Simulation summary

According to r2SCAN+rVV10, ZrO2 (Pca2₁) doped with Ti at 12.5% of the cation sublattice (σ = 0, Zr28Ti4O64 SQS (one configuration), monodomain, direction 1 = longest axis, direction 3 = +P defined from the fluorite structure) has a clamped-ion piezoelectric constant e33 of 0.67 C/m2, an internal-strain term of e33 of -3.51 C/m2 and a frozen-ion elastic constant C33 of 429 GPa.

At the r2SCAN+rVV10 level, wurtzite Al0.67Sc0.33N with 16.7% Ga on the cation sublattice ((0001) film, equibiaxial strain -1%, one SQS realization (Al24Sc16Ga8N48), single polarization domain) shows a clamped-ion piezoelectric constant e33 of -0.68 C/m2, an internal-strain term of e33 of 2.65 C/m2 and a frozen-ion elastic constant C33 of 378 GPa.

According to r2SCAN+rVV10, wurtzite AlN with Sc on 25% of the cation sites, with the dopants filling adjacent basal planes in turn (stress-free, Al36Sc12N48 cell, single domain) has a clamped-ion piezoelectric constant e33 of -0.55 C/m2, an internal-strain term of e33 of 1.95 C/m2 and a frozen-ion elastic constant C33 of 398 GPa.

According to r2SCAN+rVV10, (Sr, Zr)-codoped w-AlN with Sr on 12.5% and Zr on 12.5% of cation sites (single-domain, fully relaxed Al36Sr6Zr6N48 supercell, one special quasi-random structure) has a clamped-ion piezoelectric constant e33 of -0.54 C/m2, an internal-strain term of e33 of 1.92 C/m2 and a frozen-ion elastic constant C33 of 388 GPa.

According to r2SCAN+rVV10, (Mg, Ti)-codoped w-AlN with Mg on 8.33% and Ti on 8.33% of cation sites ((0001) film, equibiaxial strain -3%, one SQS realization (Al40Mg4Ti4N48), single polarization domain) has a clamped-ion piezoelectric constant e33 of -0.64 C/m2, an internal-strain term of e33 of 1.82 C/m2 and a frozen-ion elastic constant C33 of 497 GPa.

At the r2SCAN+rVV10 level, wurtzite Al0.75Sc0.25N with P on 2.08% of the anion sites (stress-free, one quasi-random Al36Sc12PN47 cell, single domain) shows a clamped-ion piezoelectric constant e33 of -0.48 C/m2, an internal-strain term of e33 of 2.68 C/m2 and a frozen-ion elastic constant C33 of 385 GPa.

According to r2SCAN+rVV10, (Mg, Si)-codoped w-AlN with Mg on 8.33% and Si on 8.33% of cation sites ((0001) film, equibiaxial strain 0%, one SQS realization (Al40Mg4Si4N48), single polarization domain) has a clamped-ion piezoelectric constant e33 of -0.41 C/m2, an internal-strain term of e33 of 1.90 C/m2 and a frozen-ion elastic constant C33 of 470 GPa.

At the r2SCAN+rVV10 level, polar orthorhombic (Pca21) HfO2 with Gd on 6.25% of the cation sites and Nb on 6.25% of the cation sites (stress-free, one quasi-random Hf28Gd2Nb2O64 cell, single domain, axis 1 the long one and 3 along the polarization as counted from fluorite) shows a clamped-ion piezoelectric constant e33 of 0.63 C/m2, an internal-strain term of e33 of -2.14 C/m2 and a frozen-ion elastic constant C33 of 446 GPa.

At the r2SCAN+rVV10 level, (Zn, Zr)-codoped w-AlN with Zn on 12.5% and Zr on 12.5% of cation sites (single-domain, fully relaxed Al36Zn6Zr6N48 supercell, one special quasi-random structure) shows a clamped-ion piezoelectric constant e33 of -0.55 C/m2, an internal-strain term of e33 of 2.73 C/m2 and a frozen-ion elastic constant C33 of 418 GPa.

According to r2SCAN+rVV10, wurtzite AlN with hafnium substituted on 6.25% of cation sites and a compensating cation-vacancy concentration of 2.08% of cation sites ((0001) film, equibiaxial strain +3%, one SQS realization (Al44Hf3N48), single polarization domain) has a clamped-ion piezoelectric constant e33 of -0.28 C/m2, an internal-strain term of e33 of 2.83 C/m2 and a frozen-ion elastic constant C33 of 401 GPa.

According to r2SCAN+rVV10, wurtzite AlN with Zn on 16.7% of the cation sites and Hf on 16.7% of the cation sites ((0001) film at -2% biaxial strain, one quasi-random Al32Zn8Hf8N48 cell, single domain) has a clamped-ion piezoelectric constant e33 of -0.71 C/m2, an internal-strain term of e33 of 2.34 C/m2 and a frozen-ion elastic constant C33 of 450 GPa.

According to r2SCAN+rVV10, polar orthorhombic (Pca21) ZrO2 with Ce on 12.5% of the cation sites ((111) film at 0% biaxial strain, one quasi-random Zr28Ce4O64 cell, single domain, axis 1 the long one and 3 along the polarization as counted from fluorite) has a clamped-ion piezoelectric constant e33 of 0.65 C/m2, an internal-strain term of e33 of -2.40 C/m2 and a frozen-ion elastic constant C33 of 411 GPa.

According to r2SCAN+rVV10, wurtzite AlN with Zn on 8.33% of the cation sites and Si on 8.33% of the cation sites ((0001) film at -3% biaxial strain, one quasi-random Al40Zn4Si4N48 cell, single domain) has a clamped-ion piezoelectric constant e33 of -0.62 C/m2, an internal-strain term of e33 of 1.53 C/m2 and a frozen-ion elastic constant C33 of 550 GPa.

According to r2SCAN+rVV10, polar orthorhombic (Pca21) Hf0.5Zr0.5O2 with Si on 6.25% of the cation sites ((001) film at -2% biaxial strain, one quasi-random Hf15Zr15Si2O64 cell, single domain, axis 1 the long one and 3 along the polarization as counted from fluorite) has a clamped-ion piezoelectric constant e33 of 0.59 C/m2, an internal-strain term of e33 of -1.80 C/m2 and a frozen-ion elastic constant C33 of 482 GPa.

At the r2SCAN+rVV10 level, wz-AlN with O impurities on 12.5% of anion lattice sites, compensated by vacancies on 4.17% of cation lattice sites (Al46N42O6 supercell, cell relaxed to zero stress, no domain walls) shows a clamped-ion piezoelectric constant e33 of -0.40 C/m2, an internal-strain term of e33 of 1.84 C/m2 and a frozen-ion elastic constant C33 of 449 GPa.

At the r2SCAN+rVV10 level, vacancy-compensated Be-doped wurtzite Al0.75Sc0.25N (Be on 12.5% of cation sites, vacancies on 4.17% of N sites) (single-domain, fully relaxed Al30Sc12Be6N46 supercell, one special quasi-random structure) (remark: functionals disagree widely) shows a clamped-ion piezoelectric constant e33 of -0.43 C/m2 and an internal-strain term of e33 of 2.26 C/m2.

At the r2SCAN+rVV10 level, scandium-doped ZrO2 in the polar Pca2_1 phase, Sc on 6.25% of cation sites with compensating V_O on 1.56% of O sites ((001) thin film under +3% epitaxial strain, equal biaxial, one Zr30Sc2O63 SQS supercell, single-domain, Cartesian 1 along the longest lattice vector of the polar cell, 3 along +P with fluorite as the zero of polarization) shows a clamped-ion piezoelectric constant e33 of 0.54 C/m2, an internal-strain term of e33 of -2.91 C/m2 and a frozen-ion elastic constant C33 of 391 GPa.

According to r2SCAN+rVV10, strontium-doped Hf0.5Zr0.5O2 in the polar Pca2_1 phase, Sr on 3.12% of cation sites with compensating V_O on 1.56% of O sites ((001) thin film under -1% epitaxial strain, equal biaxial, one Zr16Hf15SrO63 SQS supercell, single-domain, Cartesian 1 along the longest lattice vector of the polar cell, 3 along +P with fluorite as the zero of polarization) has a clamped-ion piezoelectric constant e33 of 0.61 C/m2, an internal-strain term of e33 of -1.84 C/m2 and a frozen-ion elastic constant C33 of 434 GPa.

At the r2SCAN+rVV10 level, polar orthorhombic (Pca21) HfO2 with In on 18.8% of the cation sites and compensating vacancies on 4.69% of the O sites (stress-free, one quasi-random Hf26In6O61 cell, single domain, axis 1 the long one and 3 along the polarization as counted from fluorite) (remark: functionals disagree widely) shows a clamped-ion piezoelectric constant e33 of 0.46 C/m2 and an internal-strain term of e33 of -0.25 C/m2.

At the r2SCAN+rVV10 level, aluminum-doped Hf0.5Zr0.5O2 in the polar Pca2_1 phase, Al on 12.5% of cation sites with compensating V_O on 3.12% of O sites ((111) thin film under 0% epitaxial strain, equal biaxial, one Hf14Zr14Al4O62 SQS supercell, single-domain, Cartesian 1 along the longest lattice vector of the polar cell, 3 along +P with fluorite as the zero of polarization) (remark: the polar phase is strongly distorted; a more distorted form of the stress-free polar phase is lower; linear only in small strains) shows a clamped-ion piezoelectric constant e33 of 0.49 C/m2, an internal-strain term of e33 of -3.82 C/m2 and a frozen-ion elastic constant C33 of 447 GPa.

At the r2SCAN+rVV10 level, wurtzite ZnO with Mg on 16.7% of the cation sites ((0001) film at -3% biaxial strain, one quasi-random Zn40Mg8O48 cell, single domain) shows a clamped-ion piezoelectric constant e33 of -0.65 C/m2, an internal-strain term of e33 of 1.66 C/m2 and a frozen-ion elastic constant C33 of 358 GPa.

At the r2SCAN+rVV10 level, HfO2 (Pca2₁) doped with Ti at 12.5% of the cation sublattice ((111) thin film under +2% epitaxial strain, equal biaxial, one Hf28Ti4O64 SQS supercell, single-domain, Cartesian 1 along the longest lattice vector of the polar cell, 3 along +P with fluorite as the zero of polarization) shows a clamped-ion piezoelectric constant e33 of 0.58 C/m2, an internal-strain term of e33 of -4.08 C/m2 and a frozen-ion elastic constant C33 of 445 GPa.

According to r2SCAN+rVV10, polar Pca2₁ orthorhombic Hf0.5Zr0.5O2 ((111) thin film under -1% epitaxial strain, equal biaxial, one Hf16Zr16O64 SQS supercell, single-domain, Cartesian 1 along the longest lattice vector of the polar cell, 3 along +P with fluorite as the zero of polarization) has a clamped-ion piezoelectric constant e33 of 0.65 C/m2, an internal-strain term of e33 of -2.32 C/m2 and a frozen-ion elastic constant C33 of 449 GPa.

At the r2SCAN+rVV10 level, beryllium-doped ZrO2 in the polar Pca2_1 phase, Be on 6.25% of cation sites with compensating V_O on 3.12% of O sites (σ = 0, Zr30Be2O62 SQS (one configuration), monodomain, direction 1 = longest axis, direction 3 = +P defined from the fluorite structure) shows a clamped-ion piezoelectric constant e33 of 0.57 C/m2, an internal-strain term of e33 of -1.51 C/m2 and a frozen-ion elastic constant C33 of 409 GPa.